## Sr2ZnS3 (space group Pnma), electrons
r2SCAN+SOC results
S (900 K, doping 1e+18 cm⁻³): -567 uV/K
S (900 K, doping 1e+19 cm⁻³): -370 uV/K
S (900 K, doping 1e+20 cm⁻³): -187 uV/K
S (900 K, doping 1e+21 cm⁻³): -73 uV/K

## pyrite-type PbO2 (space group Pa-3), electrons
r2SCAN+SOC results
remark: The undoped crystal's own electrons and holes change the coefficient by 10 μV/K or more up to 10¹⁹ per cm³ at 300 K, up to 10²⁰ at 600 K and up to 10²⁰ at 900 K, and the second set's often at heavier doping and lower temperature too. Those values, of which some even have their sign reversed, hang on the overlap, and on giving electrons and holes the same relaxation time. r2SCAN can close a real gap. HSE06 gives these bands no gap
S (900 K, doping 1e+18 cm⁻³): -42 uV/K
S (900 K, doping 1e+19 cm⁻³): -43 uV/K
S (900 K, doping 1e+20 cm⁻³): -54 uV/K

## MgHfO3 (space group R3c, No. 161), conduction electrons
HSE06+SOC results
S (900 K, doping 1e+18 cm⁻³): -837 uV/K
S (900 K, doping 1e+19 cm⁻³): -639 uV/K
S (900 K, doping 1e+20 cm⁻³): -441 uV/K
S (900 K, doping 1e+21 cm⁻³): -250 uV/K

## pyrochlore Bi2Sn2O7, holes
HSE06+SOC results
S (900 K, doping 1e+18 cm⁻³): 842 uV/K
S (900 K, doping 1e+19 cm⁻³): 644 uV/K
S (900 K, doping 1e+20 cm⁻³): 445 uV/K
S (900 K, doping 1e+21 cm⁻³): 242 uV/K

## sulvanite-type Cu3NbTe4, holes
HSE06+SOC results
S (900 K, doping 1e+18 cm⁻³): 614 uV/K
S (900 K, doping 1e+19 cm⁻³): 418 uV/K
S (900 K, doping 1e+20 cm⁻³): 231 uV/K
S (900 K, doping 1e+21 cm⁻³): 95 uV/K

## ThCN (space group C2/m, No. 12), holes
r2SCAN+SOC results
S (900 K, doping 1e+18 cm⁻³): 719 uV/K
S (900 K, doping 1e+19 cm⁻³): 522 uV/K
S (900 K, doping 1e+20 cm⁻³): 324 uV/K
S (900 K, doping 1e+21 cm⁻³): 129 uV/K

## BiScO3 (space group R3c, No. 161), holes
HSE06+SOC results
S (900 K, doping 1e+18 cm⁻³): 871 uV/K
S (900 K, doping 1e+19 cm⁻³): 672 uV/K
S (900 K, doping 1e+20 cm⁻³): 474 uV/K
S (900 K, doping 1e+21 cm⁻³): 275 uV/K

## Hg2TeO3 (space group Pma2, No. 28), conduction electrons
HSE06+SOC results
S (900 K, doping 1e+18 cm⁻³): -654 uV/K
S (900 K, doping 1e+19 cm⁻³): -457 uV/K
S (900 K, doping 1e+20 cm⁻³): -264 uV/K
S (900 K, doping 1e+21 cm⁻³): -110 uV/K

## In2Te3 (space group Cc), electrons
r2SCAN+SOC results
remark: The undoped crystal's own electrons and holes change the coefficient by 10 μV/K or more up to 10¹⁸ per cm³ at 900 K, and the second set's often at heavier doping and lower temperature too. Those values hang on the gap, and on giving electrons and holes the same relaxation time. r2SCAN usually makes a gap too narrow. HSE06 gives these bands a gap of 1.03 eV
S (900 K, doping 1e+18 cm⁻³): -490 uV/K
S (900 K, doping 1e+19 cm⁻³): -374 uV/K
S (900 K, doping 1e+20 cm⁻³): -240 uV/K
S (900 K, doping 1e+21 cm⁻³): -130 uV/K

## Be2TeS (space group I-42d), electrons
HSE06+SOC results
S (900 K, doping 1e+18 cm⁻³): -608 uV/K
S (900 K, doping 1e+19 cm⁻³): -411 uV/K
S (900 K, doping 1e+20 cm⁻³): -221 uV/K
S (900 K, doping 1e+21 cm⁻³): -75 uV/K

## tetragonal CdP2, holes
r2SCAN+SOC results
S (900 K, doping 1e+18 cm⁻³): 746 uV/K
S (900 K, doping 1e+19 cm⁻³): 548 uV/K
S (900 K, doping 1e+20 cm⁻³): 350 uV/K
S (900 K, doping 1e+21 cm⁻³): 157 uV/K

## Ba3ZnSb2O9 (space group P63/mmc), holes
HSE06+SOC results
S (900 K, doping 1e+18 cm⁻³): 828 uV/K
S (900 K, doping 1e+19 cm⁻³): 629 uV/K
S (900 K, doping 1e+20 cm⁻³): 431 uV/K
S (900 K, doping 1e+21 cm⁻³): 233 uV/K

## Rb3Sb2Br9 (space group P-3m1, No. 164), holes
r2SCAN+SOC results
S (900 K, doping 1e+18 cm⁻³): 643 uV/K
S (900 K, doping 1e+19 cm⁻³): 444 uV/K
S (900 K, doping 1e+20 cm⁻³): 247 uV/K
S (900 K, doping 1e+21 cm⁻³): 58 uV/K

## CaY2F8 (space group Fmm2, No. 42), conduction electrons
HSE06+SOC results
S (900 K, doping 1e+18 cm⁻³): -574 uV/K
S (900 K, doping 1e+19 cm⁻³): -377 uV/K
S (900 K, doping 1e+20 cm⁻³): -190 uV/K
S (900 K, doping 1e+21 cm⁻³): -58 uV/K

## Cs2Hg3Ge2S8 (space group P-1, No. 2), holes
r2SCAN+SOC results
S (900 K, doping 1e+18 cm⁻³): 759 uV/K
S (900 K, doping 1e+19 cm⁻³): 560 uV/K
S (900 K, doping 1e+20 cm⁻³): 362 uV/K
S (900 K, doping 1e+21 cm⁻³): 167 uV/K

## Ag2CdSiTe4 (space group I-42m, No. 121), holes
r2SCAN+SOC results
remark: The undoped crystal's own electrons and holes change the coefficient by 10 μV/K or more up to 10¹⁸ per cm³ at 600 K and up to 10¹⁹ at 900 K, and the second set's often at heavier doping and lower temperature too. Those values, of which some even have their sign reversed, hang on the gap, and on giving electrons and holes the same relaxation time. r2SCAN usually makes a gap too narrow. HSE06 gives these bands a gap of 0.90 eV
S (900 K, doping 1e+18 cm⁻³): -33 uV/K
S (900 K, doping 1e+19 cm⁻³): 408 uV/K
S (900 K, doping 1e+20 cm⁻³): 264 uV/K
S (900 K, doping 1e+21 cm⁻³): 122 uV/K